Calculated properties

Crystal; Case; Method; Distance from V to its nearest bonded neighbour at the lowest-energy domain-wall site [angstrom]; net Bader charge of V at its preferred position at the wall [e]; Shortest vanadium bond in the energetically preferred domain [angstrom]; V Bader charge in the more stable domain [e]
V substituting for Nb at a (11-20)-oriented 180° domain wall in R3c LiNbO3; Y wall, q = 0, defect at rhombohedral fractional coordinates (0, 0, 0) of the non-polar parent, wall area per defect 82 Å²; r²SCAN+rVV10; 1.71; 2.35; 1.72; 2.35